DFT results

## CaN6 (space group Fddd, #70)
r²SCAN results
bulk modulus: 52 GPa
measured: bulk modulus 31 GPa

## Sc3TaOs4 (space group Im-3m)
r²SCAN results
bulk modulus: 214 GPa

## Pd4Mn (space group I4/m, #87)
r²SCAN results
bulk modulus: 166 GPa

## Al8Mn4La (space group I4/mmm, #139)
r²SCAN results
bulk modulus: 88 GPa

## MgAg2O4 (space group I41/amd, #141)
r²SCAN+U results
bulk modulus: 76 GPa

## ZrY4N5 (space group I4/m, #87)
r²SCAN results
bulk modulus: 187 GPa

## PdY2Ge (space group P21/m, #11)
r²SCAN results
bulk modulus: 86 GPa

## GaCa3As3 (space group Pnma, #62)
r²SCAN results
bulk modulus: 50 GPa

## TlNaS3 (space group Cm, #8)
r²SCAN+rVV10 results
bulk modulus: 24 GPa

## V6SiAs (space group Pm-3, #200)
r²SCAN results
bulk modulus: 207 GPa

## CaSr2SbO6 (space group P21/c, #14)
r²SCAN results
bulk modulus: 114 GPa

## ScYSrO4 (space group Pnma, #62)
r²SCAN+rVV10 results
bulk modulus: 135 GPa